DFT results

According to BEEF-vdW, a neutral germanium vacancy (site 1 of 6) in Ge6SiC in P1 (32-atom cell, from the pure elements) (remark: doubtful: it includes the strain energy of another functional's geometry) has a defect formation energy of 1.1 eV.
At the MS0 level, neutral hydrogen in an interstitial position in TlNa2As in P2_1/m (32-atom cell, from the pure elements) (remark: doubtful: it includes the strain energy of another functional's geometry) shows a defect formation energy of 0.5 eV.